Simulation summary

Crystal  Symmetry  System  Method  Remark  Arrhenius activation energy at 300 °C of the net-transport (not tracer) diffusivity of Rh [eV]  Log10 of the net-transport (not tracer) diffusivity of Rh in cm²/s at 100 °C  Log10 of the net-transport (not tracer) diffusivity of Rh in cm²/s at 300 °C  Log10 of the net-transport (not tracer) diffusivity of Rh in cm²/s at 400 °C  Prefactor of the net-transport (not tracer) diffusivity of Rh [cm²/s]  Activation volume of the net-transport (not tracer) diffusivity of Rh [atomic volumes]
RhAl  Pm-3m  stoichiometric crystal  r2SCAN + transition-state theory with r2SCAN vibrations  this method missed its lab check on diffusion in compounds; a lower path may exist  3.98  -56.0  -37.2  -32.0  0.007  1.33
cubic rhodium silicide  P213  0.2 at.% excess Si  r2SCAN + transition-state theory with r2SCAN vibrations  this method missed its lab check on diffusion in compounds; a lower path may exist  2.81  -40.3  -27.0  -23.3  0.005  0.42